{"compound": "monoclinic Sr2Mg3Ag2", "space_group": "C2/m", "system": "zinc replacing magnesium (Zn_Mg) (next to 4 Ag and 2 Mg), 1 in 12", "method": "PET-OMat-S (machine-learned potential)", "substitution energy [eV]": 0.06}
{"compound": "L12 VPt3", "system": "scandium replacing platinum (Sc_Pt), 1 in 24", "method": "SevenNet-l3i5 (machine-learned potential)", "substitution energy [eV]": -1.86}
{"compound": "AlBP2", "space_group": "Pmn21", "system": "In substituting for Al, 1 in 8", "method": "DFT-HSE06", "substitution energy [eV]": 1.42}
{"compound": "Ba2ZrCrO6", "space_group": "Fm-3m", "system": "Nb substituting for Cr, 1 in 4", "method": "r²SCAN+rVV10", "substitution energy [eV]": -4.35}
{"compound": "tetragonal TiCu8", "space_group": "I4/mmm", "system": "manganese replacing copper (Mn_Cu) (next to 10 Cu and 2 Ti), 1 in 24", "method": "DFT-PBEsol", "substitution energy [eV]": 0.20}
{"compound": "hexagonal MnCoGe", "space_group": "P63/mmc", "system": "gold replacing cobalt (Au_Co), 1 in 12", "method": "DFT-r2SCAN", "substitution energy [eV]": 0.90}
{"compound": "trigonal Sc6IrTe2", "space_group": "P31m", "system": "selenium replacing tellurium (Se_Te), 1 in 12", "method": "vdW-DF3-opt2", "remark": "doubtful: it includes the strain energy of another functional's geometry", "substitution energy [eV]": -0.46}
{"compound": "FeRh3Al2", "space_group": "P4/mmm", "system": "Ni substituting for Fe, 1 in 4", "method": "DFT-HSE06", "substitution energy [eV]": 0.09}
{"compound": "orthorhombic TiCoNiCu", "space_group": "Pmmm", "system": "platinum replacing nickel (Pt_Ni), 1 in 8", "method": "MACE-MPA-0 (machine-learned potential)", "substitution energy [eV]": -0.63}
{"compound": "CdSiP2 chalcopyrite", "system": "sodium replacing cadmium (Na_Cd), 1 in 8", "method": "DFT-r2SCAN", "substitution energy [eV]": 1.07}
{"compound": "BaHfN2", "space_group": "P4/nmm", "system": "In substituting for Hf, 1 in 8", "method": "DFT-PBEsol", "substitution energy [eV]": 5.76}
{"compound": "monoclinic ordered GaTe0.125Se0.375S0.5", "space_group": "Pm", "system": "phosphorus replacing sulfur (P_S) (site 1 of 4), 1 in 8", "method": "HSE06+D3(BJ)", "remark": "doubtful: it includes the strain energy of another functional's geometry", "substitution energy [eV]": 2.06}